Simulation summary

compound & space group & case & functional & remark & result \\
\hline
WVSiC$_{3}$ & Cm & - & PBEsol+DMFT & - & calculated bandgap energy 0.0 eV \\
HfZrSn & P4/nmm & (100) surface, 10.2 Å film & PBEsol & - & surface energy per unit area 1.9 J/m² \\
Al$_{3}$Au$_{8}$La$_{3}$ & P$\bar{1}$ & neutral vacancy on the aluminum sublattice (VAl) (5-fold site), 28-atom supercell, elemental reference states & PBEsol & - & ΔE$_{f}$ 1.8 eV \\
Tl2Cu2HfSe4 & C2/m & - & HSE06 & - & average volume per atom 24 Å^3/atom \\
In$_{2}$ZnPdIr$_{2}$Ti$_{3}$ & Amm2 & - & LDA & - & spectral reflectance at 589 nm 56.75 %; index of refraction at 589 nm 3.496; k at 589 nm 3.481; index of refraction at 193 nm 1.327; k at 193 nm 2.017 \\
GaCu$_{2}$RhSc$_{4}$ & R$\bar{3}$m & - & PET-OMat-S (machine-learned potential) & - & ΔE$_{f}$ -0.6 eV per atom \\
(101)-oriented Cu$_{4}$Pd$_{5}$W surface & P4/mmm & 11.0 Å thick film & WC & - & vacuum work function 4.5 eV \\
HfIn$_{2}$SiO$_{7}$ & Cm & - & SevenNet-l3i5+D3(BJ) (machine-learned potential) & - & B$_{0}$ 110 GPa \\
(110)-oriented GaIrFeTi surface & F$\bar{4}$3m & 8.4 Å thick film & r2SCAN & doubtful & surface energy per unit area 2.1 J/m² \\
SrIr2Zn & R-3m & neutral Sr interstitial, 32-atom cell & HSE06 & - & near-Fermi-level density of states (DOS, window half-width ≈ 0.4 eV) 0.398 states/eV per atom \\
(110)-oriented NbTi surface & P4/mmm & 12.1 Å thick film & SOGGA & - & surface energy per unit area 2.3 J/m² \\
V & - & (111)-oriented film, thickness ~8 Å, Ti replacing the outermost V atoms & rVV10+SOC & - & total magnetic moment per atom 0.2 μB per atom \\
Sc$_{4}$AsSb$_{2}$Bi & P2/m & - & HSE06 & - & near-Fermi-level density of states (DOS, window half-width ≈ 0.4 eV) 0.121 states/eV per atom \\
(110)-oriented IrFr$_{3}$F$_{6}$ surface & Fm$\bar{3}$m & 13.6 Å thick film & PBEsol & doubtful: the cells may differ in a second way, such as a distortion that only some of them made, so their differences needn't come from the stated change & valence band maximum below the vacuum level 3.3 eV \\
Hg2Zn2S3Se & Pm & - & r²SCAN+D3(BJ)-ATM & - & calculated widest gap in the density of states around E$_{F}$ 0.686 eV; calculated occupied-unoccupied gap 0.686 eV \\
BeCN$_{2}$ & - & (100)-oriented film, approximately 9 Å thick, indexed in the unit cell of the ordered structure & LDA & - & valence band maximum below the vacuum level 6.3 eV \\
Ga2PAs & P1 & neutral As interstitial, 32-atom cell, from the pure elements & MACE-MPA-0 (machine-learned potential) & - & ΔE$_{f}$ 3.0 eV \\
pyrochlore Sc$_{2}$Si$_{2}$O$_{7}$ & - & cadmium-for-scandium substitution (CdSc), 1 of 8 replaced & HSE06 & - & calculated widest gap in the density of states around E$_{F}$ 5.217 eV; calculated occupied-unoccupied gap 0.000 eV; net μ$_{spin}$ per cell 1 Bohr magnetons; highest spin magnetic moment among all atomic sites 0.139 Bohr magnetons \\
ZnCaSiGeN$_{4}$ & I$\bar{4}$ & - & LDA & doubtful & harmonic mean of the directional hole effective masses 3.485 m_e \\
Al$_{2}$C & P6$_{3}$/mmc & - & LDA & - & near-Fermi-level density of states (DOS, window half-width ≈ 0.4 eV) 0.055 states/eV per atom \\
stannite InZn$_{2}$CuS$_{4}$ & - & gallium-for-zinc substitution (GaZn), 1 of 8 replaced & MS-PBEl & doubtful: it includes the strain energy of another functional's geometry & substitution energy 1.4 eV \\
Ta2O5 & Cmmm & Mo substituting for Ta, 8.33% Mo & PBEsol & - & net μ$_{spin}$ per cell 1 Bohr magnetons; highest spin magnetic moment among all atomic sites 0.522 Bohr magnetons \\
(100)-oriented CsSbF$_{4}$ surface & C2 & 11.3 Å thick film & mBEEF & doubtful: it includes the strain energy of another functional's geometry & surface energy per unit area 0.1 J/m² \\
Rh3CoGa4 & P4/mmm & (110) surface, 10.5 Å film & r2SCAN & doubtful & ⟨d$_{NN}$⟩ 2.516 angstrom; separation of the film's two opposite outermost atomic planes 8.743 angstrom; minimum interatomic distance 2.415 angstrom \\
CdBe2S3 & Cc & - & PBEsol & - & ΔE$_{f}$ -0.9 eV per atom \\
Ga$_{2}$BaO$_{4}$ & Cc & tin-for-gallium substitution (SnGa) (site 1 of 2), 1 of 8 replaced & DD-r²SCANH & - & calculated occupied-unoccupied gap 2.809 eV; net μ$_{spin}$ per cell 1 Bohr magnetons; highest spin magnetic moment among all atomic sites 0.169 Bohr magnetons \\
(001)-oriented ordered NaBr$_{0.2}$I$_{0.8}$ surface & I4/mmm & 15.8 Å thick film & optPBE-vdW & doubtful: it includes the strain energy of another functional's geometry & surface energy per unit area 0.2 J/m² \\
(100)-oriented Pd$_{2}$HfSi$_{2}$ surface & I4/mmm & 7.8 Å thick film & HSE06 & - & vacuum work function 4.7 eV \\
Zn$_{2}$ZrY & Fm$\bar{3}$m & - & HSE06 & doubtful: it includes the strain energy of another functional's geometry & ΔE$_{f}$ -0.3 eV per atom \\
(001)-oriented Y$_{2}$Mg surface & Cmcm & 13.5 Å thick film & r²SCAN+D3(BJ)-ATM & - & near-Fermi-level density of states (DOS, window half-width ≈ 0.2 eV) 1.264 states/eV per atom \\
RaThN2 & P63/mmc & neutral N vacancy, 32-atom cell & r2SCAN & - & average nearest-neighbor outward relaxation at the defect site 0.089 angstrom; largest displacement magnitude among host-lattice atoms 0.092 angstrom \\
cubic BaSnO3 & Pm-3m & Ru substituting for Sn, 1 in 8 & PBEsol+SOC & - & net μ$_{spin}$ per cell 2.062 Bohr magnetons; highest spin magnetic moment among all atomic sites 1.394 Bohr magnetons; magnitude of the largest atomic orbital magnetic moment 0.319 Bohr magnetons \\